[r²SCAN] trigonal Sc3Hf6Ti3AsTe23 (P31m): density = 6.55 g/cc, ΔE vs. competing phases = 44 meV per atom, cohesive energy of the solid = 4.28 eV/atom, DOS at E_F = 0.27 per eV per atom
[r²SCAN] LuY4Co4Al3 (Pm): density = 6.05 g/cc, ΔE vs. competing phases = 62 meV per atom, cohesive energy of the solid = 4.48 eV/atom, DOS at E_F = 0.54 per eV per atom
[rev-vdW-DF2] monoclinic TiTaSe4 (P2/m): density = 6.93 g/cc, ΔE vs. competing phases = 1 meV per atom, DOS at E_F = 0.42 per eV per atom
[r²SCAN] cubic La4Pt6O19 (Pn-3): density = 8.62 g/cc, ΔE vs. competing phases = 124 meV per atom, cohesive energy of the solid = 5.23 eV/atom, DOS at E_F = 0.40 per eV per atom
[r2SCAN+rVV10] orthorhombic LuAcS3 (Cmcm): density = 6.76 g/cc, ΔE vs. competing phases = 10 meV per atom, cohesive energy of the solid = 6.02 eV/atom
[r²SCAN] HfZrGe (P4/mbm): density = 9.66 g/cc, ΔE vs. competing phases = 6 meV per atom, cohesive energy of the solid = 6.07 eV/atom, DOS at E_F = 0.46 per eV per atom
[r²SCAN] rhombohedral perovskite KNbO3: density = 4.59 g/cc, ΔE vs. competing phases = -65 meV per atom, cohesive energy of the solid = 5.94 eV/atom; vs observed: KNbO3 (Amm2): density 4.64 g/cm³ (298 K)
[r²SCAN] tetragonal Sc5Pt26Bi10 (I4): density = 14.38 g/cc, ΔE vs. competing phases = 10 meV per atom, cohesive energy of the solid = 5.33 eV/atom, DOS at E_F = 0.41 per eV per atom
[r2SCAN+rVV10] Ag15Sn7TcBSe8S16 (P1): density = 5.29 g/cc, ΔE vs. competing phases = 104 meV per atom, cohesive energy of the solid = 3.49 eV/atom
[r²SCAN] hexagonal Ti4Ag2SiC2 (P63/mmc): density = 6.07 g/cc, ΔE vs. competing phases = 94 meV per atom, cohesive energy of the solid = 5.56 eV/atom, DOS at E_F = 0.39 per eV per atom
[r²SCAN] hexagonal Ti3W2Si3O (P63/mcm): density = 8.42 g/cc, ΔE vs. competing phases = -3 meV per atom, cohesive energy of the solid = 6.28 eV/atom, DOS at E_F = 0.42 per eV per atom
[r2SCAN+U] Ca8Cr7VO32 (I222): density = 3.15 g/cc, ΔE vs. competing phases = 28 meV per atom
[r2SCAN+rVV10] tetragonal Na2InGaTe4 (I-42m): density = 5.18 g/cc, ΔE vs. competing phases = 3 meV per atom, cohesive energy of the solid = 2.95 eV/atom
[r²SCAN] orthorhombic Zr8Ga3Ge11BiTe (Amm2): density = 7.51 g/cc, ΔE vs. competing phases = 30 meV per atom, cohesive energy of the solid = 4.85 eV/atom, DOS at E_F = 0.31 per eV per atom
[r²SCAN] FeOsO4 (C2/m): density = 8.17 g/cc, cohesive energy of the solid = 5.37 eV/atom
[r2SCAN+D4] tetragonal BiCdO2Br (P4mm): density = 6.78 g/cc
[r²SCAN] tetragonal Zn9Al4Sb4Se9 (I-4): density = 4.89 g/cc, ΔE vs. competing phases = 34 meV per atom, cohesive energy of the solid = 2.97 eV/atom
[r²SCAN] cubic W3Co2C (P4132): density = 15.10 g/cc, ΔE vs. competing phases = 147 meV per atom, cohesive energy of the solid = 6.74 eV/atom, DOS at E_F = 0.83 per eV per atom
[r2SCAN+rVV10] La3InO6 (Cmc21): density = 6.40 g/cc, ΔE vs. competing phases = 42 meV per atom, cohesive energy of the solid = 6.50 eV/atom
[rev-vdW-DF2] MgTe (Pnma): density = 3.76 g/cc; vs observed: MgTe (phase not stated): density 3.86 g/cm³ (hexagonal)
[r2SCAN+D4] Bi3S4 (R-3m): density = 6.79 g/cc, ΔE vs. competing phases = 115 meV per atom, DOS at E_F = 0.32 per eV per atom
[r2SCAN+rVV10] monoclinic SiPSe (P21/c): density = 3.25 g/cc, ΔE vs. competing phases = 21 meV per atom, cohesive energy of the solid = 4.01 eV/atom
[r²SCAN] tetragonal In2GaAlAs4 (I-4): density = 5.11 g/cc, ΔE vs. competing phases = 7 meV per atom, cohesive energy of the solid = 3.30 eV/atom
[r2SCAN+rVV10] monoclinic OsC2O2I2 (Cc): density = 5.37 g/cc, cohesive energy of the solid = 5.18 eV/atom